First-principles data

With hybrid DFT (HSE06), we obtain for Co8Li3ZnGe4 [I4/mmm] a density of states within about 0.4 eV of the Fermi level of 0.227 states/eV per atom.
With MACE-MPA-0 (machine-learned potential), we obtain for ordered Ga0.5In1.5NSb [Pm, #6] (under uniaxial strain of -1.2% in the [001] direction) (remark: doubtful: it relaxed to a cell whose proportions differ from the given one's by over 8%) a volume of 23.5 Å³ per atom.
With DD-r2SCANH, we obtain for MgSnSe2 [Pmc21, #26] (keeping the PbMgSe2 lattice) a calculated band gap of 2.48 eV.
With hybrid DFT (HSE06), we obtain for AlVO4 [I41/amd] (on the lattice of ScVO4) a calculated smallest direct gap of 4.192 eV and a median energy of the optical transitions of 7.958 eV.
With DFT (r2SCAN), we obtain for YPdGa [P-62m] a density of 7.492 g/cm³, a mean distance to the nearest neighbour of 2.770 Å, a lattice constant a of 7.334 Å, a lattice constant c of 3.783 Å and a mean distance from the Ga site to its 4 nearest neighbours of 2.718 Å.
With HSE06+D3(BJ), we obtain for C4H12CuN2O6 [C2/c] a largest spin moment on one atom of 0.751 μB.
With DFT (r2SCAN), we obtain for CuSc5Se6S2 [R3m, #160] (-0.5% biaxial strain parallel to (0001)) a volume of 23.4 Å³ per atom.
With DFT (r2SCAN), we obtain for AuRh8 [I4/mmm, #139] (-2% biaxial strain parallel to (001)) a calculated band gap of 0.00 eV.
Calculations on Mo13Cu3 [Amm2, #38] with rev-vdW-DF2 yield a density of states within about 0.4 eV of the Fermi level of 0.827 states/eV per atom.
Calculations on MoPd8 [I4/mmm] (+1.5% biaxial strain in the (001) plane, other dimensions held) with r2SCAN+SOC (remark: doubtful: the average over energy may be far from the value at the Fermi level itself, and can even change the other way) yield a density of states within about 0.2 eV of the Fermi level of 0.815 states/eV per atom.
Calculations on NiMoTi2 [P4/mmm, #123] with hybrid DFT (HSE06) yield a volume of 14.6 Å³ per atom.
With DFT-PBEsol, we obtain for Nb6Sn2As [P-62m] a lowest optical phonon at the zone centre (negative if imaginary) of 71.87 cm⁻¹.
With DFT (r2SCAN), we obtain for Au5Ta [Cmmm, #65] a density of 18.37 g/cm³, a mean distance to the nearest neighbour of 2.788 Å, a lattice constant a of 4.409 Å, a lattice constant b of 11.97 Å, a lattice constant c of 3.993 Å and a mean distance from the Au site to its 12 nearest neighbours of 2.928 Å.
Calculations on PtMnP [P4/nmm, #129] with BEEF-vdW yield a density of states within about 0.2 eV of the Fermi level of 0.660 states/eV per atom, a spin polarisation near the Fermi level of -33.13 %, a largest spin moment on one atom of 2.272 μB, a magnetocrystalline anisotropy (positive for an easy axis) of -0.344 meV/atom, a magnetocrystalline anisotropy per volume (positive for an easy axis) of -4.061 MJ/m³ and an orbital moment of the most magnetic element of 0.016 μB.
Calculations on SnCd4Se2Te3 [R-3m, #166] (keeping the Pb4SnSe2Te3 lattice) with DFT-PBEsol (remark: doubtful) yield a density of states within about 0.2 eV of the Fermi level of 0.320 states/eV per atom.
Calculations on BaSrLaTaO6 [Cm] (+3% uniaxial strain along [001]) with sX-LDA yield a calculated band gap of 4.78 eV.
Calculations on AlGaFe [I4mm, #107] (at 2 GPa) with hybrid DFT (HSE06) yield a calculated smallest direct gap of 1.515 eV.
With DFT (LDA), we obtain for Sn2NiCu4Ag [Pmm2, #25] a calculated band gap of 0.00 eV.
Calculations on Rh2VTa3 [Fmm2, #42] with DFT (r2SCAN) yield a density of states within about 0.2 eV of the Fermi level of 0.800 states/eV per atom.
With GLLB-SC, we obtain for anticotunnite lithium oxide (+1.5% biaxial strain parallel to (100)) a hole mass (harmonic mean over directions) of 1.968 m_e.
With MACE-MPA-0 (machine-learned potential), we obtain for Sc4La2P2S [Cm, #8] a volume of 23.1 Å³ per atom.
Calculations on Pt9MnTa2 [P4/mmm, #123] (keeping the Zr2MnPt9 lattice) with DFT-PBEsol yield a density of states within about 0.4 eV of the Fermi level of 0.418 states/eV per atom, a spin polarisation near the Fermi level of -1.72 %, a shear modulus (Hill average) of 110.4 GPa, a Young's modulus (Hill average) of 287.2 GPa, an elastic constant C11 of 361.6 GPa and an elastic constant C12 of 183.9 GPa.
With DFT (r2SCAN), we obtain for Ga6P2AsSb3 [P3m1, #156] (keeping the Al6P2AsSb3 lattice) a mean distance to the nearest neighbour of 2.486 Å and a mean distance from the Ga site to its 4 nearest neighbours of 2.542 Å.
With rev-vdW-DF2, we obtain for Sn2HfSe3S3 [R3, #146] a volume of 24.8 Å³ per atom.